Crystal, Space group, Case, Theory, Result
Ta2GeSi3, #129, keeping the W2GeSi3 lattice, r2SCAN, average nearest-neighbor distance 2.611 angstrom; mean bond length between the Ta site and its 10 nearest neighbours 2.641 angstrom
BeAg2GeS4, #82, under +1.12% shear between [110] and [001], r2SCAN, average nearest-neighbor distance 2.238 angstrom; minimum first-shell coordination distance d_min of S 2.112 angstrom; largest S–ligand distance in the first coordination shell 2.568 angstrom
BaSrPdZn, #160, keeping the BaSrPdAl lattice, r2SCAN, average nearest-neighbor distance 2.949 angstrom; mean bond length between the Zn site and its 3 nearest neighbours 2.561 angstrom
AgNi2AlO4, #121, keeping the AgZn2AlO4 lattice, r2SCAN, average nearest-neighbor distance 1.901 angstrom; mean bond length between the Ni site and its 4 nearest neighbours 1.976 angstrom
IrNi, #59, keeping the IrRh lattice, r2SCAN, average nearest-neighbor distance 2.690 angstrom; mean bond length between the Ni site and its 12 nearest neighbours 2.703 angstrom
zircon-type lutetium orthovanadate, #141, "biaxially strained by +2.4% in the (001) plane, cell otherwise fixed", HSE06, average nearest-neighbor distance 1.809 angstrom; minimum first-shell coordination distance d_min of Lu 2.337 angstrom; largest Lu–ligand distance in the first coordination shell 2.409 angstrom
Co2NbSi2, #139, "biaxially strained by +2.4% in the (100) plane, cell otherwise fixed", r2SCAN, average nearest-neighbor distance 2.348 angstrom; minimum first-shell coordination distance d_min of Si 2.226 angstrom; largest Si–ligand distance in the first coordination shell 2.379 angstrom
Au3AgZn4, #166, under +3.38% shear between [0001] and [11-20], r2SCAN, average nearest-neighbor distance 2.679 angstrom; minimum first-shell coordination distance d_min of Zn 2.666 angstrom; largest Zn–ligand distance in the first coordination shell 3.196 angstrom